Calculated properties

With r2SCAN+rVV10, we obtain for Fr3BrF2 [Immm] a formation energy of -2.51 eV/atom.
With r²SCAN, we obtain for Y2VB6 [P6/mmm] a volume of 10.7 Å³/atom.
Calculations on Sr2YbI6 [P-31m] with r2SCAN+rVV10 yield an energy above hull of 52 meV/atom, a cohesive energy of 3.48 eV/atom, a density of 4.70 g/cm³ and a formation energy with spin-orbit coupling of -1.793 eV/atom.
Calculations on Li3TbAs2 [P-3m1] with r²SCAN yield a mean Bader charge (Li) of 0.85 e, a mean Bader charge (Tb) of 1.73 e and a mean Bader charge (As) of -2.14 e.